DFT results

- 4H-CSi, substitutional Li on the C site (Li$_{\mathrm{C}}$), 4H phase, k site of the C sublattice, net charge +3, off-center relaxation of Li to a vacancy–interstitial-type geometry: HSE06 (remark: from a small supercell, whose images affect the defect strongly) distance r(Li–Si) to the 7th nearest Si (counting atoms neighbouring Li or its site before relaxation) 3.68 angstrom, Li–Si stretching force constant for the 7th nearest Si among the neighbors of Li and of its initial site -0.1 eV/Å²
- diamond cubic Si in Fd$\bar{3}$m, #227, Li in an interstitial position (Li$_{\mathrm{i}}$), net charge +1 e: r2SCAN separation between the lithium atom and each of its 4 nearest silicon atoms 2.44 angstrom, radial force constant k$_{r}$ between Li and each of its 4 nearest Si neighbours 2.8 eV/Å², interatomic distance r between Li and its 5th–10th closest Si atoms 2.74 angstrom, k$_{stretch}$(Li–Si) for the 5th–10th nearest Si 0.9 eV/Å²